Simulation summary

When AlI₄Tl in #11 is calculated with HSE06, the calculated bandgap is 3.68 eV.